crystal  space group  case  theory  remark  result
Ru  P63/mmc  N-P pair (interstitial N and P on Ru's site), 96-site supercell, 4.45 Å apart, sharing 1 host neighbour, N beside 6 Ru  RPBE on rescaled r²SCAN geometries  not checked against measurements; the interaction reaches far, so further shells and periodic images may matter  binding energy (positive if they attract) 0.135 eV
Cu (copper)  Fm-3m  Ni-F complex formed by replacing two Cu atoms with one Ni and one F, 108-site supercell, 2.09 Å apart, on lattice sites 2.53 Å apart, sharing 4 host neighbours  PBEsol on rescaled r²SCAN geometries  the same calculation in r2SCAN missed its lab check on indium's pairs in Cu and Ag  binding energy (positive if they attract) -0.131 eV
Mo (molybdenum)  Im-3m  Ru–Ru solute pair (both atoms on Mo lattice sites), 108-site supercell  r2SCAN  this method missed its lab check on indium's pairs in Cu and Ag  binding energy (of the most stable configuration found, positive if they attract) 0.117 eV